rearranged form of amorphous SiO2 with free OH, then modified (added HF: 5.5 per nm²), recoil ejection of H from the surface, kick along the outward normal to the H atom and not to its ligands, which has 1 H-F bond to the surface or its ligands and lies 2.42 Å below the highest atom, 1.45 nm² cell at 0 K, one trajectory after a recoil of 6.378 eV, the departing fragment being the kicked atoms with any ligands that hung on them, less any that have broken away | r²SCAN molecular dynamics (remark: a learned potential made the glass) | out-of-plane kinetic energy of the departing fragment at 35.71 fs 0.17 eV
m-HfO2(-111) surface, modified from bare by replacing O with 2 F (0.8 nm⁻²), recoil ejection of HfF from the surface, 19.28 eV recoil along the outward surface normal applied to HfF as a unit, bridging ligands included, 5 Hf-O, 1 Hf-F and 1 F-Hf surface bonds, Hf 1.23 Å beneath the topmost atom, 1.31 nm² supercell, T = 0 K, single MD trajectory, fragment taken as the kicked atoms with any ligands carried along, less any that detached | r²SCAN molecular dynamics (remark: may be off, as the trajectory didn't conserve energy well) | out-of-plane kinetic energy of the departing fragment at 146.69 fs 1.94 eV | out-of-plane kinetic energy of the departing fragment at 186.24 fs 1.62 eV | out-of-plane kinetic energy of the departing fragment at 226.66 fs 1.19 eV | out-of-plane kinetic energy of the departing fragment at 275.3 fs 1.07 eV | out-of-plane kinetic energy of the departing fragment at 327.47 fs 1.05 eV